Calculated properties

zinc-blende gallium(III) nitride, under biaxial strain of +2.4% in the (001) plane, other dimensions fixed
functional: PBEsol
lowest optical phonon at the zone centre (negative if imaginary): 493.5 cm⁻¹
mean electronic relative permittivity: 6.295
measured: unstrained GaN (zinc blende, F-43m): electronic permittivity = 5.35 (single crystal, 300 K)

rhombohedral Pt2LiS3 in R-3m, rhombohedral
functional: PBEsol
lowest optical phonon at the zone centre (negative if imaginary): 75.10 cm⁻¹

tetragonal GeBi2Te4 in I-4m2, tetragonal
functional: PET-OMat-S (machine-learned potential)
lowest optical phonon at the zone centre (negative if imaginary): -98.27 cm⁻¹

monoclinic CuCo in C2/m, monoclinic
functional: EAM (force field)
lowest optical phonon at the zone centre (negative if imaginary): 122.0 cm⁻¹